formula, space group, functional, wavenumber of the lowest-lying optical phonon at the Brillouin zone centre (negative if imaginary) [cm⁻¹], orientation-averaged phonon thermal conductivity at 300 K [W m⁻¹ K⁻¹], lattice thermal conductivity perpendicular to the c axis at 300 K [W m⁻¹ K⁻¹], average κL at 300 K (isotopically pure) [W m⁻¹ K⁻¹]
ordered Mg0.4Zn0.6S0.6Se0.4, "R3m, #160", r2SCAN meta-GGA, 35.77, 9.956, 11.71, 10.39